First-principles data

We ran one-shot HSE06 on r²SCAN+rVV10 orbitals and geometries on a freestanding (110)-oriented rutile TiO2 (P42/mnm) film 6 cation layers thick (dopants in the surface cation layer: 1 Ge for Ti in a bare 2×1 cell of 38 Å²) (remark: not checked against measurements) and found that its solution energy (taking up rutile GeO2 and giving off rutile TiO2) is 0.245 eV per Ge.